At the GGA-PBEsol level, CoAg2Sn2 [#187] shows a bulk modulus B of 112 GPa. At the MACE-MPA-0 (machine-learned potential) level, Ga2Al2GeO8 [#12] shows a bulk modulus B of 154 GPa. According to GGA-PBEsol, GaAlS3 [#161] has a bulk modulus B of 99 GPa. According to GGA-PBEsol, In4AsN3 [#215] has a bulk modulus B of 104 GPa. According to MACE-MPA-0 (machine-learned potential), ordered PtGe0.25Si0.75 [#6] has a bulk modulus B of 182 GPa. At the MACE-MPA-0 (machine-learned potential) level, barium zinc oxysulfide (BaZnOS) [#63] shows a bulk modulus B of 61 GPa. According to r²SCAN, corundum-type In2O3 [R-3c] has a bulk modulus B of 177 GPa. In experiments on In2O3 (R-3c), the bulk modulus is 215.1 GPa (hexagonal). At the GGA-PBEsol level, ordered RuP0.5As0.5 [#31] shows a bulk modulus B of 218 GPa.